First-principles data

Calculations on an interstitial nitrogen atom (Nᵢ) in β-silicon carbide (in the lowest form on its migration path) with GGA-PBEsol (remark: a rival form or path lies close; not checked against measurements) yield a minimum principal component of the elastic dipole tensor for q = 0 (positive = expansive) of 8.5 eV, an intermediate eigenvalue of the elastic dipole tensor in charge state 0 (positive for lattice expansion) of 11.3 eV and a P1 in the 0 charge state (elastic dipole principal values ordered P1 ≥ P2 ≥ P3, positive for dilatation of the crystal) of 26.5 eV.
With r²SCAN, we obtain for a complex of an arsenic atom occupying a nitrogen lattice site and an arsenic atom occupying a nitrogen lattice site (AsN–AsN) in wurtzite gallium nitride (P6₃mc) (in its lowest form at each charge) (remark: not checked against measurements) a minimum principal component of the elastic dipole tensor for q = 0 (positive = expansive) of 41.0 eV, an intermediate eigenvalue of the elastic dipole tensor in charge state 0 (positive for lattice expansion) of 41.9 eV and a P1 in the 0 charge state (elastic dipole principal values ordered P1 ≥ P2 ≥ P3, positive for dilatation of the crystal) of 44.2 eV.
Calculations on an interstitial carbon atom (Cᵢ) in monoclinic hafnium oxide (in the lowest form on its migration path) with r²SCAN (remark: a rival form or path lies close; not checked against measurements) yield a minimum principal component of the elastic dipole tensor, charge state +4, Fermi level at the valence band maximum (positive for expansion) of 12.0 eV, an intermediate principal double-force moment of the defect (elastic dipole, positive = expansive), charge +4, Fermi level at the top of the valence band of 13.7 eV and a largest principal elastic dipole component, q = +4, Fermi level referenced to and set at the VBM (positive sign for lattice dilation) of 25.7 eV.
With r²SCAN, we obtain for a complex of a tantalum atom occupying a zirconium lattice site and a zirconium-site vacancy (TaZr–VZr) in monoclinic zirconia (in the lowest form on its migration path) (remark: a rival form or path lies close; not checked against measurements) a minimum principal component of the elastic dipole tensor, charge state -3, Fermi level at the valence band maximum (positive for expansion) of -2.5 eV, an intermediate principal double-force moment of the defect (elastic dipole, positive = expansive), charge -3, Fermi level at the top of the valence band of -0.8 eV and a largest principal elastic dipole component, q = -3, Fermi level referenced to and set at the VBM (positive sign for lattice dilation) of 12.1 eV.
Calculations on interstitial F next to interstitial O in diamond cubic Si (Fd-3m) (in its lowest form at each charge) with HSE yield a minimum principal component of the elastic dipole tensor, charge state +1, Fermi level at the valence band maximum (positive for expansion) of 6.5 eV, an intermediate principal double-force moment of the defect (elastic dipole, positive = expansive), charge +1, Fermi level at the top of the valence band of 13.5 eV and a largest principal elastic dipole component, q = +1, Fermi level referenced to and set at the VBM (positive sign for lattice dilation) of 19.7 eV.
With HSEsol, we obtain for interstitial O next to interstitial O in bixbyite In2O3 (Ia-3) (in its lowest form at each charge) (remark: not checked against measurements) a minimum principal component of the elastic dipole tensor for q = 0 (positive = expansive) of 12.6 eV, an intermediate eigenvalue of the elastic dipole tensor in charge state 0 (positive for lattice expansion) of 18.9 eV and a P1 in the 0 charge state (elastic dipole principal values ordered P1 ≥ P2 ≥ P3, positive for dilatation of the crystal) of 22.5 eV.
Calculations on a complex of a boron atom occupying a silicon lattice site and a silicon-site vacancy (BSi–VSi) in MnP-type nickel monosilicide (Pnma) (in the lowest form on its migration path) with GGA-PBEsol (remark: a rival form or path lies close; not checked against measurements) yield a P_min, lowest principal value of the elastic dipole tensor Pij (P > 0 for expansion) of -18.4 eV, an intermediate eigenvalue of the elastic dipole tensor (positive for lattice expansion) of -13.3 eV and a largest eigenvalue of the defect force-dipole tensor (positive when the defect expands the lattice) of -7.7 eV.
With DD-r2SCAN, we obtain for a complex of a nitrogen atom occupying an oxygen lattice site and an oxygen-site vacancy (NO–VO) in A-type lanthanum oxide (in its lowest form at each charge) (remark: not checked against measurements) a minimum principal component of the elastic dipole tensor, charge state -1, Fermi level at the valence band maximum (positive for expansion) of 6.0 eV, an intermediate principal double-force moment of the defect (elastic dipole, positive = expansive), charge -1, Fermi level at the top of the valence band of 10.3 eV and a largest principal elastic dipole component, q = -1, Fermi level referenced to and set at the VBM (positive sign for lattice dilation) of 10.6 eV.